DFT results

Within DFT (PBEsol), a neutral Fe interstitial in MnFeTi2O6 (space group R3) (40-atom cell) (remark: not the ground state) is found to have a maximum displacement of a host atom from its unrelaxed position of 0.390 Å.
Neutral O in an interstitial position in W₂Ta₃ (space group #69) (supercell size: 35 atoms) was studied in DFT (r2SCAN), where its maximum displacement of a host atom from its unrelaxed position equals 0.356 Å.
Within DFT (PBEsol), a neutral S vacancy (next to 1 Ge) in Ag2GeS3 (space group Cm) (36-atom cell) is found to have a maximum displacement of a host atom from its unrelaxed position of 0.907 Å.
A neutral native Ti interstitial in Ti (space group #225) (supercell size: 36 atoms) was studied in DFT (PBEsol), where its maximum displacement of a host atom from its unrelaxed position equals 0.371 Å.
Within DFT (PBE), a neutral vacancy on the O sublattice (next to 2 Hf) in ordered Hf₀.₇₅Zr₀.₂₅O₂ (space group #121) (supercell size: 24 atoms) is found to have a maximum displacement of a host atom from its unrelaxed position of 0.107 Å.
Neutral H in an interstitial position in ordered Hf₀.₅Ti₀.₅O₂ (space group #12) (supercell size: 36 atoms) was studied in DFT (PBEsol), where its maximum displacement of a host atom from its unrelaxed position equals 0.377 Å.
Within r²SCAN+D3(BJ), a neutral native Te interstitial in Hf₂S₂SeTe (space group #156) (supercell size: 24 atoms) is found to have a maximum displacement of a host atom from its unrelaxed position of 1.367 Å.
Within DFT (PBEsol), neutral O in an interstitial position in Y₂ScGaN₄ (space group #160) (supercell size: 32 atoms) is found to have a maximum displacement of a host atom from its unrelaxed position of 0.487 Å.
A neutral native S interstitial in HfZr₂S₆ (space group #164) (supercell size: 36 atoms) was studied in DFT (PBEsol), where its maximum displacement of a host atom from its unrelaxed position equals 1.470 Å.
Within DFT (PBEsol), neutral H in an interstitial position in ZrWC (space group #156) (supercell size: 27 atoms) is found to have a maximum displacement of a host atom from its unrelaxed position of 0.052 Å.
A neutral native Al interstitial in kalsilite (KAlSiO₄) (space group #173) (supercell size: 42 atoms) was studied in DFT (PBEsol), where its maximum displacement of a host atom from its unrelaxed position equals 2.466 Å.
Within r²SCAN+D3(BJ), a neutral vacancy on the Nb sublattice (site 2 of 2) in Nb₂WMoSe₈ (space group #25) (supercell size: 24 atoms) (remark: doubtful: the cells may differ in a second way, such as a distortion that only some of them made, so their differences needn't come from the stated change) is found to have a maximum displacement of a host atom from its unrelaxed position of 0.073 Å.
Within DFT (PBE), neutral Cu in an interstitial position in BaClBr (space group #129) (supercell size: 24 atoms) is found to have a maximum displacement of a host atom from its unrelaxed position of 0.134 Å.
Within DFT (r2SCAN), a neutral Cu interstitial in InGa3Sb3As (space group Amm2) (32-atom cell) is found to have a maximum displacement of a host atom from its unrelaxed position of 0.173 Å.
A neutral native O interstitial in Ga₂Al₂GeO₈ (space group #12) (supercell size: 39 atoms) was studied in DFT (r2SCAN), where its maximum displacement of a host atom from its unrelaxed position equals 0.577 Å.
A neutral native Fe interstitial in barium monoferrite (BaFe₂S₄) (supercell size: 28 atoms) was studied in DFT (PBE), where its maximum displacement of a host atom from its unrelaxed position equals 0.621 Å.